With detailed balance with unit sticking on rev-vdW-DF2, we obtain for CH3NH2 adsorbed on Si-terminated t-WSi2(112) (remark: this method missed its lab check on binding energies) a log10 k_des (s⁻¹) at 200 °C of 4.0, a log10 k_des (s⁻¹) at 300 °C of 6.2 and a log10 k_des (s⁻¹) at 400 °C of 7.7.

With HISS, we obtain for an O vacancy near the interface in HfO2/SiO2/Si(110) (first SiO2/a-HfO2 interface (no. 2), 4.8 Å inside the HfO2, site coordination 3 Hf) (remark: one site in one model; one charge is only metastable; the same calculation in HSE06 missed its lab check) a defect level (+1/0) above EV of silicon of 1.45 eV.

Calculations on the reaction Zr* + F* + HCl(g) → ZrCl* + HF(g) at a top Zr atom (originally bonded to 6 F) on β-ZrF4(-111) (1.80 nm² cell) with r²SCAN+rVV10 (remark: not checked against measurements) yield a ligand-uptake reaction energy of 0.27 eV.

Calculations on an O atom (bonded to 2 In and 2 Zn; 3.17 Å from the defect) at an O vacancy holding one H (charge +1; as H on metal; the missing O was bonded to 1 In and 2 Zn; nearest metals Zn at 1.8 Å, In at 2.0 Å, Zn at 3.0 Å, Zn at 3.1 Å and Ga at 3.1 Å) in amorphous multicomponent oxide with In, Ga and Zn cations in a mole ratio of 1:1:4 with LAK on r²SCAN geometries (remark: such values missed their lab check; a learned potential made the glass) yield a nuclear quadrupole coupling constant C_Q of ¹⁷O of 2.20 MHz.

With ωB97X-D3(BJ), we obtain for gaseous ZrCl2(OEt) (name: dichloro(ethoxo)zirconium) a Zr–Cl distance (center to ligand) of 2.359 Å, a Zr–O distance of 1.885 Å, a Cl-Zr-Cl bond angle of 124 degrees and a θ(Cl–Zr–O) of 118 degrees.

Calculations on an ordered monolayer of the sulfonic acid C4H10O3S (R-SO3H → RSO3* + ½ H2, R = butyl) on clean Ru(0001) (surface density 3.97 molecules per nm², 1 in each cell) with rev-vdW-DF2 (remark: this kind of calculation missed its lab check) yield a film thickness from the topmost atom of the uncoated substrate to the topmost atom of the monolayer, ignoring hydrogen of 6.8 Å.

With B2GP-PLYP-D3(BJ)//ωB97X-D3(BJ), we obtain for dissociative electron attachment to gas-phase SbO2 yielding O⁻ and SbO (remark: not checked against measurements) a thermodynamic threshold (T = 0 K) of 1.51 eV.

Calculations on the reactant-side complex on the gas-phase abstraction pathway from RuCl4 + H to RuCl3 + HCl (S = 1/2) with ωB97X-D3(BJ) (remark: a ground state's spin is unsure; spin-contaminated) yield an entropy minus the summed entropies of the isolated reactants, all at 1 bar and 298 K of -93.6 J/(mol K).

With rev-vdW-DF2, we obtain for a parallel MoS2 bilayer at 50% of the in-plane displacement from AbA BcB to AbA CaC (compressive normal stress of 1 GPa across the layers, letters run bottom to top, capital letters denote anions) (remark: not checked against measurements; sensitive to the choice of valence shells) an enthalpy relative to AbA BcB stacking of 22.40 meV per unit cell and a vertical distance between the nearest atomic planes of adjacent layers of 3.020 Å.

Calculations on CsCl-type AgSc (r2SCAN-optimized geometry) with r²SCAN + spin-orbit coupling yield a ballistic conductance per unit area across the (001) plane of 0.677 ×10¹⁵ S/m², a ballistic conductance per unit area across the (110) plane of 0.759 ×10¹⁵ S/m² and a ballistic conductance per unit area across the (111) plane of 0.801 ×10¹⁵ S/m².

Calculations on the (Vac_O + C_O) complex in beta-Ga2O3 [C2/m, no. 12] (charge +1, spin 1/2, on the O site with 3 Ga at a mean 1.91 Å and the O site with 4 Ga at a mean 2.01 Å, about Cs symmetry, nucleus: Ga with 4 O at 1.82 to 1.86 Å, 4.47 Å from the atom with the most spin, mean of 2 alike) with DD-PBE0 on HSE06 geometries (remark: this charge is never the stable one; the isotropic part lacks core polarization) yield an isotropic hf interaction constant a of ⁶⁹Ga of 20.9 MHz and a b(⁶⁹Ga) (axial hf term, A∥ = a + 2b) of 1.57 MHz.

Calculations on the reaction O-H* + SiMe2(tBu)(NMe2) → O-SiMe2(tBu)* + HNMe2 (SiMe2(tBu)(NMe2) = (tert-butyl)(dimethylamino)dimethylsilane) on amorphous SiO2 with 4.1 OH per nm² (1.45 nm² cell, gas at 10 Pa) with transition-state theory on r²SCAN+rVV10 (remark: this method missed its lab check on sticking probabilities; a lower path may exist; one patch of a glass that a learned potential made; the slab has a lower form) yield a log10(r_net / s⁻¹) per site at 150 °C, competing reactions neglected of -1.4, a log10(r_net / s⁻¹) per site at 250 °C, competing reactions neglected of -1.8, a log10(r_net / s⁻¹) per site at 350 °C, competing reactions neglected of -2.0 and a log10(r_net / s⁻¹) per site at 450 °C, competing reactions neglected of -2.2.